[DFT (PBE)] tetragonal perovskite SrHfO₃, uniaxial [100] strain of +1.5%: strain energy per atom = 1.916 meV per atom, stress along the uniaxial loading direction (positive for tension) = 3.135 GPa
[MACE-MPA-0 (machine-learned potential)] HfTiN₂ in C2/m, under biaxial strain of +4.5% in the (100) plane: strain energy per atom = 56.63 meV per atom, mean in-plane stress (negative in compression) = 18.51 GPa